First-principles data

| formula | case | functional | remark | result |
|---|---|---|---|---|
| SiO2(101) (α-cristobalite, single SiOH: 4.9 nm⁻²) | surface O atom (bonded to H, and to C of the adsorbate; accepting an H bond from O, donating an H bond to O; 0.5 Å above the adsorbate-free surface's top heavy atom) beside reacted CF2 (turned into CHF2O (with OH from the slab, on Si)), at a coverage of 0.61/nm² | r²SCAN+rVV10 | other products may be lower | bond length O-H 0.98 Å; bond length O-C (to the adsorbate) 1.38 Å; hydrogen-bond length from H to its acceptor (accepted from O) 1.87 Å; hydrogen-bond length from H to its acceptor (donated to O) 1.80 Å |
| clean GaN(10-10) | O atom (bonded to H and C, and to Ga of the surface; donating an H bond to N) of intact adsorbed EtOH, at a coverage of 1.01/nm² | r²SCAN+rVV10 | at best metastable, as a reacted form is lower | bond length O-H 1.11 Å; bond length O-C 1.44 Å; bond length O-Ga (to the surface) 1.98 Å; hydrogen-bond length from H to its acceptor (donated to N) 1.45 Å; height above the adsorbate-free surface's top heavy atom 1.5 Å |
| amorphous InGaZnO4 with 6.9 OH per nm² | surface O atom (bonded to H and Ga, and to Sn of the adsorbate; 1.1 Å below the adsorbate-free surface's top heavy atom) beside intact adsorbed Sn(NMe2)4, coverage 0.86 per nm² | r²SCAN+rVV10 | one small patch, and a learned potential made the glass; the surface is metastable, as it has a lower form; at best metastable, as a reacted form is lower | bond length O-H 0.97 Å; bond length O-Ga 1.98 Å; bond length O-Sn (to the adsorbate) 2.16 Å |
| hydroxylated wurtzite ZnO(0001), with 5.6 bridging OH per nm² | surface O atom (bonded to H and Zn, and to Ga of the adsorbate; donating an H bond to O; 0.5 Å above the adsorbate-free surface's top heavy atom) beside the adsorbed product of the step O-H* + GaEt3 → O-GaEt2* + C2H6, coverage 0.92 per nm² | r²SCAN+rVV10 | the slab has an unscreened polarization field; the product may have lower forms | bond length O-H 0.97 Å; bond length O-Zn 1.98 Å; bond length O-Ga (to the adsorbate) 1.97 Å; hydrogen-bond length from H to its acceptor (donated to O) 2.16 Å |
| hydroxylated monoclinic ZrO2(-111) surface (4.5 bridging OH/nm²) | O atom (bonded to H and C, and to Zr of the surface; donating an H bond to O) of intact adsorbed iPrOH, at a coverage of 0.75/nm² | r²SCAN+rVV10 | a bond of the surface opens | bond length O-H 1.05 Å; bond length O-C 1.44 Å; bond length O-Zr (to the surface) 2.24 Å; hydrogen-bond length from H to its acceptor (donated to O) 1.46 Å; height above the adsorbate-free surface's top heavy atom 0.5 Å |
| adsorbate-free Ir(111) | O atom (bonded to H and C) of intact adsorbed EtCOOH, at a coverage of 0.98/nm² | r²SCAN+rVV10 | - | bond length O-H 1.00 Å; bond length O-C 1.30 Å; height above the adsorbate-free surface's top heavy atom 3.0 Å |
| hydroxylated α-Al2O3(0001), with 15.3 bridging OH per nm² | surface O atom (bonded to H and 2 Al, and to Ru of the adsorbate; donating 2 H bonds to O; 0.1 Å above the adsorbate-free surface's top heavy atom) beside the adsorbed product of the step Ru(chd)(CO)3 → Ru(chd)(CO)2* + CO (chd = 1,3-cyclohexadiene), coverage 0.73 per nm² | r²SCAN+rVV10 | the product may have lower forms | bond length O-H 0.98 Å; shortest bond length O-Al 1.87 Å; longest bond length O-Al 2.05 Å; bond length O-Ru (to the adsorbate) 2.38 Å; shortest hydrogen-bond length from H to its acceptor (donated to O) 2.05 Å |
| bare Rh(111) | O atom (bonded to H and O, and to Rh of the surface) of intact adsorbed H2O2, coverage 1.01 per nm² | r²SCAN+rVV10 | at best metastable, as a reacted form is lower | bond length O-H 0.97 Å; bond length O-O 1.46 Å; bond length O-Rh (to the surface) 2.19 Å; height above the adsorbate-free surface's top heavy atom 2.3 Å |
| a-HfO2 with OH coverage of 6.7 nm⁻² | surface O atom (bonded to H and Hf, and to Zr of the adsorbate; donating an H bond to O; level with the adsorbate-free surface's top heavy atom) beside intact adsorbed Zr(NMe2)4, at a coverage of 0.84/nm² | r²SCAN+rVV10 | one small patch, and a learned potential made the glass; at best metastable, as a reacted form is lower; a bond of the surface opens | bond length O-H 1.00 Å; bond length O-Hf 2.08 Å; bond length O-Zr (to the adsorbate) 2.16 Å; hydrogen-bond length from H to its acceptor (donated to O) 1.59 Å |
| Ru(0001), with a quarter layer of O in hcp hollows (2×2) | surface O atom (bonded to H and 2 Ru; 0.5 Å above the adsorbate-free surface's top heavy atom) beside the adsorbed product of the step H2S → SH* + H* (H2S dissociates at a bond to H), coverage 0.99 per nm² | r²SCAN+rVV10 | the product may have lower forms | bond length O-H 0.97 Å; shortest bond length O-Ru 2.13 Å; longest bond length O-Ru 2.15 Å |
| bare CoSi2(111), ending in a Si-Co-Si trilayer | O atom (bonded to H and C) of intact adsorbed EtCOOH, coverage 0.91 per nm² | r²SCAN+rVV10 | at best metastable, as a reacted form is lower | bond length O-H 1.03 Å; bond length O-C 1.29 Å; height above the adsorbate-free surface's top heavy atom 2.6 Å |
| bare NiSi (010) substrate (Pnma axes, b < a, c) | O atom (bonded to H, and to Si of the surface) of intact adsorbed OH, at a coverage of 0.89/nm² | r²SCAN+rVV10 | the thin slab distorts; the surface is metastable, as it has a lower form | bond length O-H 0.96 Å; bond length O-Si (to the surface) 1.65 Å; height above the adsorbate-free surface's top heavy atom 1.7 Å |
| H–Si(100)(2×1) with one Si–H bond per dimer atom | O atom (in C5H6F3O2; bonded to H and C; donating an H bond to O) of reacted trifluoroacetylacetone (enol) (turned into C5H6F3O2 (with H from the slab, on Si)), at a coverage of 0.85/nm² | r²SCAN+rVV10 | other products may be lower | bond length O-H 0.97 Å; bond length O-C 1.35 Å; hydrogen-bond length from H to its acceptor (donated to O) 1.84 Å; height above the adsorbate-free surface's top heavy atom 3.3 Å |
| AlN(0001) surface with 3/4 of the topmost Al atoms terminated by OH and the remaining 1/4 by H2O | surface O atom (bonded to H and Al, and to Hf of the adsorbate; donating an H bond to O; level with the adsorbate-free surface's top heavy atom; one of 3 alike) beside reacted HfCl4 (split into Cl3Hf (on O) and Cl (with no bond to the surface)), at a coverage of 1.00/nm² | r²SCAN+rVV10 | the slab has an unscreened polarization field; the surface is metastable, as it has a lower form; other products may be lower | bond length O-H 1.00 Å; bond length O-Al 1.79 Å; bond length O-Hf (to the adsorbate) 2.16 Å; hydrogen-bond length from H to its acceptor (donated to O) 1.77 Å |
| adsorbate-free Cu(111) | O atom (in OH; bonded to H, and to 3 Cu of the surface) of reacted H2O2 (split into 2 × OH (on Cu)), at a coverage of 1.14/nm² | r²SCAN+rVV10 | other products may be lower | bond length O-H 0.96 Å; shortest bond length O-Cu (to the surface) 1.98 Å; longest bond length O-Cu (to the surface) 2.00 Å; height above the adsorbate-free surface's top heavy atom 1.3 Å |
| hydroxylated rutile SnO2(110), with 4.7 terminal OH and 4.7 bridging OH per nm² | surface O atom (bonded to H and Sn; accepting an H bond from O; level with the surface's top heavy atom; one of 6 alike) | r²SCAN+rVV10 | - | bond length O-H 0.97 Å; bond length O-Sn 2.02 Å; hydrogen-bond length from H to its acceptor (accepted from O) 1.73 Å |